Compound; System; Theory; Remark; Result
oxygen vacancy (V_O) in a-Ga₂O₃; 32 electron-trapping sites sampled, Fermi level at the CBM; HISS; "a learned potential made the glass; not checked against measurements"; share of sites whose stable charge is 0 100 %
oxygen vacancy in amorphous Ga–Zn–O (Ga:Zn = 1:5); 28 electron-trapping sites sampled, Fermi level at the CBM; HSE06 (relaxed in HSE06); "a learned potential made the glass; not checked against measurements"; "share of sites whose stable charge is 0 89 %; share of sites whose stable charge is +2 11 %"
missing oxygen atom in amorphous In-Ga-Zn oxide with In, Ga and Zn in the atomic ratio 1:2:1; 32 electron-trapping sites sampled, Fermi level at the CBM; DD-PBE0; "a learned potential made the glass; not checked against measurements"; share of sites whose stable charge is 0 100 %
an O vacancy in amorphous InGaZnO4 of low density (5.53 g/cm³); 32 sampled sites that can trap electrons, Fermi level at the conduction band minimum; HSE06 (relaxed in HSE06); "a learned potential made the glass; not checked against measurements"; "share of sites whose stable charge is 0 62 %; share of sites whose stable charge is +2 38 %"
oxygen vacancy in amorphous Ga–Zn–O (Ga:Zn = 1:2); 28 electron-trapping sites sampled, Fermi level at the CBM; HSE06; "a learned potential made the glass; not checked against measurements"; "share of sites whose stable charge is 0 86 %; share of sites whose stable charge is +2 14 %"
oxygen vacancy in amorphous Ga–Zn–O (Ga:Zn = 2:1); 32 electron-trapping sites sampled, Fermi level at the CBM; HISS; "a learned potential made the glass; not checked against measurements"; share of sites whose stable charge is 0 100 %
missing oxygen atom in amorphous In-Ga-Zn oxide with In, Ga and Zn in the atomic ratio 5:1:6; 27 electron-trapping sites sampled, Fermi level at the CBM; HISS; "a learned potential made the glass; not checked against measurements"; "share of sites whose stable charge is 0 63 %; share of sites whose stable charge is +2 37 %"
missing oxygen atom in amorphous In-Ga-Zn oxide with In, Ga and Zn in the atomic ratio 1:1:2; 32 electron-trapping sites sampled, Fermi level at the CBM; HISS; "a learned potential made the glass; not checked against measurements"; "share of sites whose stable charge is 0 91 %; share of sites whose stable charge is +2 9 %"
missing oxygen atom in amorphous In-Ga-Zn oxide with In, Ga and Zn in the atomic ratio 3:1:2; 25 electron-trapping sites sampled, Fermi level at the CBM; HISS; "a learned potential made the glass; not checked against measurements"; "share of sites whose stable charge is 0 52 %; share of sites whose stable charge is +2 48 %"
oxygen vacancy in amorphous Ga–Zn–O (Ga:Zn = 5:1); 32 electron-trapping sites sampled, Fermi level at the CBM; r²SCAN; "a learned potential made the glass; not checked against measurements"; "share of sites whose stable charge is 0 78 %; share of sites whose stable charge is +2 22 %"